crystal	space group	system	method	result
Mg2SrUO6	R-3	-	r²SCAN	calculated density 5.606 g/cc; average nearest-neighbor distance 2.069 Å; lattice parameter along the a axis 5.638 Å; length of lattice vector c 15.18 Å; avg. NN distance at the Mg site (3 neighbors) 2.014 Å
Cr<sub>2</sub>Ir<sub>3</sub>Cu	P4/mmm, #123	-	GGA-PBEsol	calculated density 16.12 g/cc; average nearest-neighbor distance 2.568 Å; lattice parameter along the a axis 2.671 Å; length of lattice vector c 10.75 Å; avg. NN distance at the Ir site (12 neighbors) 2.626 Å
K<sub>3</sub>Au<sub>2</sub>Br<sub>5</sub>	I4/mmm, #139	-	r²SCAN	calculated density 5.002 g/cc; average nearest-neighbor distance 2.915 Å; lattice parameter along the a axis 4.481 Å; length of lattice vector c 30.11 Å; avg. NN distance at the Au site (6 neighbors) 3.058 Å
Hf<sub>2</sub>Co<sub>2</sub>Pt	P4/mbm, #127	-	r²SCAN	calculated density 14.39 g/cc; average nearest-neighbor distance 2.486 Å; lattice parameter along the a axis 6.847 Å; length of lattice vector c 3.298 Å; avg. NN distance at the Pt site (14 neighbors) 2.968 Å
C<sub>18</sub>H<sub>10</sub>S<sub>4</sub>	P-1, #2	-	r2SCAN+D3(BJ)	calculated density 1.556 g/cc; average nearest-neighbor distance 1.239 Å; lattice parameter along the a axis 6.904 Å; unit-cell parameter b 7.378 Å; length of lattice vector c 7.901 Å; mean radius of the first coordination shell around the sulfur site 1.714 Å
Sr<sub>3</sub>In<sub>2</sub>SnGe	Imm2, #44	-	r²SCAN	calculated density 4.996 g/cc; average nearest-neighbor distance 3.058 Å; lattice parameter along the a axis 4.501 Å; unit-cell parameter b 4.957 Å; length of lattice vector c 20.37 Å; avg. NN distance at the In site (3 neighbors) 2.776 Å
NbHfSTe3	P3m1, No. 156	-	r2SCAN+rVV10	calculated density 7.113 g/cc; average nearest-neighbor distance 2.736 Å; lattice parameter along the a axis 3.743 Å; length of lattice vector c 13.21 Å; avg. NN distance at the Hf site (6 neighbors) 2.843 Å
CaPb<sub>2</sub>O<sub>5</sub>	C2/c, #15	-	HSE06	calculated density 7.147 g/cc; average nearest-neighbor distance 2.089 Å; lattice parameter along the a axis 7.153 Å; unit-cell parameter b 9.861 Å; length of lattice vector c 7.714 Å; conventional unit-cell parameter β 114.1 deg
Zr<sub>3</sub>Nb<sub>3</sub>Ge<sub>2</sub>Si	P-62m, #189	-	r²SCAN	calculated density 7.244 g/cc; average nearest-neighbor distance 2.720 Å; lattice parameter along the a axis 7.231 Å; length of lattice vector c 3.674 Å; avg. NN distance at the Zr site (12 neighbors) 2.995 Å
PdCu	R-3m, #166	-	r²SCAN	calculated density 10.52 g/cc; average nearest-neighbor distance 2.631 Å; lattice parameter along the a axis 2.705 Å; length of lattice vector c 12.70 Å; shortest distance between palladium and a neighbouring atom 2.631 Å
MnTcF<sub>6</sub>	Fm-3m, #225	opposite spins on successive (001) layers	GGA-PBEsol	calculated density 3.463 g/cc; average nearest-neighbor distance 1.953 Å
NbSi<sub>4</sub>C<sub>5</sub>	R3m, #160	-	GGA-PBEsol	calculated density 3.986 g/cc; average nearest-neighbor distance 1.910 Å; lattice parameter along the a axis 3.118 Å; length of lattice vector c 39.38 Å; avg. NN distance at the Nb site (4 neighbors) 2.066 Å